First-principles data

monoclinic zirconium(IV) oxide (P21/c), Y–Sc defect pair (Y_Zr–Sc_Zr), charge -1, spin 1/2, about C1 symmetry, nucleus: Zr with 7 O at 2.06 to 2.29 Å, 4.88 Å from the atom with the most spin by PBEsol on HSE06 geometries (remark: this charge is never the stable one; the isotropic part lacks core polarization) → b(⁹¹Zr) (axial hf coupling, A∥ = a + 2b) -0.67 MHz